Task: estimate the r²SCAN result for Ti2BO (Cmcm).
Answer: bulk modulus B 216 GPa

In experiments on Zr3N4 (cubic (c-Zr3N4), I-43d), the bulk modulus is 219 GPa.
Task: estimate the r²SCAN result for Zr3N4 (trizirconium tetranitride) (C2/m).
Answer: bulk modulus B 193 GPa

Task: estimate the r²SCAN result for Fe5Pd3 (C2/m).
Answer: bulk modulus B 173 GPa

Q: What does r2SCAN+rVV10 give for PtZn3 (Pm-3m)?
A: The bulk modulus B is 156 GPa.

Q: What does r2SCAN+rVV10 give for Cd2SeS (I41/amd)?
A: The bulk modulus B is 79 GPa.

Task: estimate the r²SCAN result for Y8RhSe7 (Cmmm).
Answer: bulk modulus B 75 GPa

Task: estimate the r2SCAN+U result for Bi6Mg26Th4O43 (P-1).
Answer: bulk modulus B 110 GPa

Q: What does r2SCAN+rVV10 give for PF5 (pentafluorophosphorane) (P63/mmc)?
A: The bulk modulus B is 15 GPa.

Q: What does r²SCAN give for K2Nb6P3S6 (P-62m)?
A: The bulk modulus B is 83 GPa.

Task: estimate the r²SCAN result for Na4Cu6Mg2As4SeS12 (I-42m).
Answer: bulk modulus B 39 GPa

Task: estimate the r2SCAN+rVV10 result for ZnTiN2 (zinc titanium nitride) (P3m1).
Answer: bulk modulus B 214 GPa

Q: What does r2SCAN+rVV10 give for Sc3AsS3 (Pm-3m)?
A: The bulk modulus B is 93 GPa.

Task: estimate the r²SCAN result for HfZr2CTe (Pnma).
Answer: bulk modulus B 114 GPa

Task: estimate the r2SCAN+rVV10 result for Be3Ge2SiAs6 (Fdd2).
Answer: bulk modulus B 81 GPa

Q: What does r²SCAN give for Hf2BN (P-6m2)?
A: The bulk modulus B is 231 GPa.

Q: What does r²SCAN give for V2B (I4/mcm)?
A: The bulk modulus B is 255 GPa.